First-principles data

r²SCAN+rVV10 run on NeTl2Ca3O4 in P-3m1 finished: B0 = 32 GPa